First-principles data

DFT-PBEsol gives a (10-10) film of Y2Pt4InAl (about 8 Å thick, with Ni for the outermost Pt) a work function of 3.6 eV. DFT-HSE06 predicts that S substituting for O in Sr2ZrMnO6 (space group Fm-3m) (1 in 24) (remark: not the ground state) has a computed widest gap near the Fermi level of 2.471 eV, a computed gap between filled and empty levels of 2.471 eV, a net spin moment of the cell of 12 μB and a largest spin moment on one atom of 2.708 μB. DFT-HSE06 gives a (110) slab of Fe$_4$IrAl$_5$ (thickness ≈ 8 Å, Ga substituted for the outermost Al) a computed band gap of 0.0 eV. r2SCAN+rVV10+SOC gives Ti substituting for Sr in SrSnO3 (space group Imma) (1 in 8) a substitution energy of 3.4 eV. DFT-HSE06 predicts that a (100) slab of CaCo$_2$Si$_2$ (thickness ≈ 10 Å, Ni substituted for the outermost Co) has a density of states within about 0.2 eV of the Fermi level of 0.308 states/eV per atom. DFT-HSE06 gives a neutral Zr vacancy in Zr2Ti6Si7Ge (space group Cm) (32-atom cell) a density of states within about 0.4 eV of the Fermi level of 0.352 states/eV per atom. DFT-r2SCAN predicts that Bi substituting for Al (next to 3 C) in Al6C3N2 (space group R-3m) (1 in 18) has a lattice constant a of 3.291 Å, a lattice constant c of 40.77 Å, a mean distance from the doped site to its 3 nearest neighbours of 2.163 Å and a change in volume per atom of 3.660 %. DFT (LDA) predicts that a (001) slab of orthorhombic Pt$_4$Sn (space group Imma) (film thickness 22.0 Å) has a density of states within about 0.2 eV of the Fermi level of 0.783 states/eV per atom. OFR2 predicts that V3S4 (space group P63/m) has a density of states within about 0.4 eV of the Fermi level of 0.547 states/eV per atom. SCAN+rVV10 gives rhombohedral Au$_2$Ag$_3$ (space group R-3m) a density of states within about 0.2 eV of the Fermi level of 0.259 states/eV per atom. TM predicts that Co substituting for P (site 2 of 2) in CdP2 (space group Pna21) (1 in 16) (remark: doubtful: it includes the strain energy of another functional's geometry) has a substitution energy of 2.7 eV. DFT-r2SCAN predicts that TaVRuAl (space group F-43m) has a lattice constant a of 6.221 Å, a density of 9.930 g/cm³, a mean distance to the nearest neighbour of 2.694 Å and a shortest distance between two atoms of 2.694 Å. optB88-vdW predicts that a Ge substitutional on Sn in tetragonal ScPt$_9$Sn$_2$ (space group P4/mmm) (substitution level 1/4) has a density of states within about 0.4 eV of the Fermi level of 0.456 states/eV per atom. DFT-r2SCAN gives a (110) slab of tetragonal TiVAl$_2$ (space group P4/mmm) (film thickness 5.8 Å) (remark: doubtful) a mean distance to the nearest neighbour of 2.711 Å, a distance between the film's outermost nuclei of 3.970 Å and a shortest distance between two atoms of 2.614 Å. DFT-r2SCAN gives a neutral Al vacancy in Zr2AuAl3 (space group R-3m) (48-atom cell, from the pure elements) a formation energy of 2.8 eV. DFT-HSE06 gives orthorhombic ZrMnZn$_2$Cu$_2$ (space group Imm2) a computed band gap of 0.0 eV. PET-OMat-S (machine-learned potential) predicts that triclinic AuCuSn$_3$ (space group P-1) has a shear modulus (Hill average) of 9.17 GPa, a Young's modulus (Hill average) of 26.19 GPa, a Poisson's ratio (Hill average) of 0.428, a longitudinal speed of sound in a polycrystal of 2.812 km/s, a transverse speed of sound in a polycrystal of 0.997 km/s and an elastic Debye temperature of 120.0 K. HISS gives the (110) surface of HfV2O6 (space group C2/m) (9.7 Å film) an ionization potential of 7.7 eV. r2SCAN+D3(BJ) predicts that an As substitutional on Te in monoclinic NbTeBr$_3$ (space group P2/c) (substitution level 1/8) has a lattice constant a of 6.701 Å, a lattice constant b of 7.151 Å, a lattice constant c of 12.62 Å, a mean distance from the doped site to its 3 nearest neighbours of 2.611 Å and a change in volume per atom of 0.196 %. DFT-PBEsol predicts that a (11-20) slab of hexagonal SrCuAs (space group P6$_3$/mmc) (film thickness 8.4 Å) has a computed band gap of 0.5 eV. DFT-PBEsol gives a (010) slab of monoclinic PtSeTe (space group P2$_1$/m) (film thickness 3.9 Å) (remark: doubtful) a density of states within about 0.2 eV of the Fermi level of 0.495 states/eV per atom. DFT-HSE06 gives a (001) slab of orthorhombic BaCaSn (space group Pnma) (film thickness 9.6 Å) a mean distance to the nearest neighbour of 3.283 Å, a distance between the film's outermost nuclei of 8.379 Å and a shortest distance between two atoms of 3.166 Å. DFT-HSE06 predicts that a neutral As-on-N antisite in In3GaN2As2 (space group Cmm2) (32-atom cell) has a density of states within about 0.4 eV of the Fermi level of 0.088 states/eV per atom. SCAN predicts that hexagonal NbPdGe (space group P-62m) (remark: doubtful: the average over energy may be far from the value at the Fermi level itself, and can even change the other way) has a density of states within about 0.4 eV of the Fermi level of 0.692 states/eV per atom.